formula	symmetry	system	method	remark	result
α-quartz SiO2	-	pair made of a Zr-for-Si substitution and Li in an interstitial position, charge 0, spin 1/2, about C2 symmetry, nucleus: Si with 4 O at 1.59 to 1.62 Å, 3.2 Å from the atom with the most spin, mean of 2 alike	HSE06 hybrid DFT	-	atomic spin population (Voronoi partitioning) 0.003 electrons
4H-SiC	P63mc	Ta on Si's site, 4H polytype, charge 0, spin 1/2, on the quasi-cubic site of Si, about C1 symmetry, nucleus: Si with 4 C at 1.85 to 1.89 Å, 3.18 Å from the atom with the most spin, mean of 2 alike	r2SCAN on HSE06 geometries	not fully relaxed	atomic spin population (Voronoi partitioning) 0.013 electrons
HfO2	Pca2_1	pair made of a La-for-Hf substitution and a Ta-for-Hf substitution, charge -1, spin 1/2, about C1 symmetry, nucleus: Hf with 7 O at 2.04 to 2.23 Å, 3.5 Å from the atom with the most spin	HSE06 hybrid DFT	the electron may be partly the host's own	atomic spin population (Voronoi partitioning) 0.004 electrons; atomic d spin population ρ_d (PAW sphere) 0.003 electrons
diamond-cubic Ge	-	Mn in an interstitial position, at the measured lattice, charge +2, spin 5/2, about Td symmetry, nucleus: Ge with 4 Ge at 2.45 to 2.52 Å and 1 Mn at 2.58 Å, 2.58 Å from the atom with the most spin, mean of 4 alike	PBEsol on HSE06 geometries	-	atomic spin population (Voronoi partitioning) 0.059 electrons
hexagonal La2O3	-	pair made of a F-for-O substitution and a missing O atom, charge -3, spin 1, on the O site with 6 La at a mean 2.73 Å and the O site with 4 La at a mean 2.39 Å, about C1 symmetry, nucleus: La with 5 O at 2.35 to 3.01 Å and 1 F at 2.91 Å, with the most spin	r2SCAN on HSE06 geometries	the ground state is unsure	atomic spin population (Voronoi partitioning) 0.372 electrons
baddeleyite (ZrO2)	-	pair made of a Ga-for-Zr substitution and a Ti-for-Zr substitution, charge 0, spin 1/2, about C1 symmetry, nucleus: Zr with 7 O at 2.05 to 2.23 Å, 2.15 Å from the atom with the most spin	r2SCAN on HSE06 geometries	a lower, rearranged state exists	atomic spin population (Voronoi partitioning) -0.016 electrons
ZrHfO4	Pc	pair made of an Al-for-Hf substitution and a C-for-O substitution, polar orthorhombic phase, Hf and Zr in alternate (001) planes, charge 0, spin 1/2, on the O site with 2 Hf and 1 Zr at a mean 2.11 Å, about C1 symmetry, nucleus: Hf with 7 O at 2.09 to 2.28 Å, 3.11 Å from the atom with the most spin	PBEsol on HSE06 geometries	-	atomic spin population (Voronoi partitioning) 0.009 electrons
zinc-blende GaAs	-	pair made of a Se-for-As substitution and a missing Ga atom, charge 0, spin 1, about Cs symmetry, nucleus: Se with 3 Ga at 2.47 to 2.48 Å, part of the defect, 3.89 Å from the atom with the most spin	r2SCAN on HSE06 geometries	the ground state is unsure	atomic spin population (Voronoi partitioning) 0.018 electrons
zinc-blende GaP	F-43m	O on P's site next to Si on Ga's site, charge +1, spin 1/2, about Cs symmetry, nucleus: P with 4 Ga at 2.33 to 2.38 Å, 2.33 Å from the atom with the most spin, mean of 2 alike	HSE06 hybrid DFT	this charge is never the stable one	atomic spin population (Voronoi partitioning) 0.034 electrons; atomic s spin population ρ_s (PAW sphere) 0.002 electrons; atomic p spin population ρ_p (PAW sphere) 0.011 electrons; atomic d spin population ρ_d (PAW sphere) 0.003 electrons
HfSiO4	I41/amd	Ni on Hf's site, charge -2, spin 1, about C2v symmetry, nucleus: Hf with 8 O at 2.06 to 2.31 Å, 3.43 Å from the atom with the most spin, mean of 2 alike	PBEsol on HSE06 geometries	-	atomic spin population (Voronoi partitioning) 0.002 electrons
diamond cubic Si	Fd-3m	pair made of a substitutional S dopant and N in an interstitial position, charge 0, spin 1/2, about Cs symmetry, nucleus: Si with 1 S at 2.30 Å and 3 Si at 2.34 to 2.35 Å, 3.9 Å from the atom with the most spin	r2SCAN on HSE06 geometries	the cell is far too small for this state	atomic spin population (Voronoi partitioning) 0.072 electrons
sinoite (Si2N2O)	-	pair made of a C-for-N substitution and a C-for-N substitution, charge 0, spin 1, about C1 symmetry, nucleus: Si with 1 O at 1.62 Å, 2 N at 1.72 to 1.73 Å and 1 C at 1.80 Å, 4.15 Å from the atom with the most spin	r2SCAN on HSE06 geometries	-	atomic spin population (Voronoi partitioning) 0.011 electrons